orthorhombic ScPtAuCu [#47]; GGA-PBEsol (remark: without LO-TO splitting); highest Γ-point phonon frequency: 232 cm⁻¹
tetragonal ReFe4Co4Ni [#99]; SevenNet-l3i5 (machine-learned potential) (remark: doubtful: it relaxed to a cell whose proportions differ from the given one's by over 8%); VRH shear modulus G: 86.80 GPa; modulus of elasticity (Hill average): 231.8 GPa; elastic stiffness coefficient c11: 385.0 GPa; elastic stiffness coefficient c12: 126.0 GPa; elastic stiffness coefficient c13: 206.6 GPa; elastic stiffness coefficient c33: 265.3 GPa